one-shot HSE06 on r²SCAN+rVV10 orbitals and geometries gives a free-standing (001) slab of polar orthorhombic (Pca21) Hf0.5Zr0.5O2 with 3 cation layers (c-axis polarization, plane-by-plane Hf/Zr alternation, 1×2 surface supercell, 1 extra O²⁻ on the positive surface and as many missing from the negative surface per 53 Å²) (remark: not checked against measurements; it may have no barrier to the lower form; only metastable; the k-mesh can miss a band edge) an electron affinity (from the bulk band edge, polarization's positive face) of 3.43 eV and an electron affinity (from the bulk band edge, polarization's negative face) of 2.67 eV.
r²SCAN+rVV10 gives a t-HfO2 (101) slab in vacuum (P42/nmc, 8 cation layers) (orientation given for a 3.6 × 3.6 × 5.2 Å bulk cell, each surface carrying 4 adsorbed H2O per 45 Å²) (remark: not checked against measurements; it may have no barrier to the lower form; sensitive to the arrangement of H; only metastable; the k-mesh can miss a band edge) an electron affinity (from the bulk band edge, mean of both faces) of 0.51 eV.